Computed values

- HfTe3 [P21/m], scheme: MBD-FI, parts: layers: HSE06+MBD-FI (on r2SCAN+D4's structures) HSE06+MBD-FI exfoliation energy 23.5 meV/Å^2